Task: estimate the rev-vdW-DF2 result for solid Zr(C9H18N2O)2 (C9H18N2O has SMILES CC1(C)C[N-]CCOCC[N-]C1) (molecular crystal, space group P21/c, Z = 4 in the primitive cell).
Answer: mean Zr–N bond distance 2.106 Å, mean Zr–O bond distance 2.555 Å, min. intermol. H-H dist. 2.07 Å, nearest C–H distance between neighboring molecules 2.76 Å and nearest O–H distance between neighboring molecules 2.57 Å